Computed values

When Cs3OCl (space group Pnma, No. 62) is calculated with r2SCAN+rVV10, the V_zz at the O nucleus is 0.77 ×10²¹ V/m², the η_Q(O) is 0.95, the O quadrupolar coupling constant C_Q (absolute value) is 0.475 MHz, the highest ν_NQR(O) is 0.127 MHz, the V_zz at the Cl nucleus is -0.86 ×10²¹ V/m² and the η_Q(Cl) is 0.84.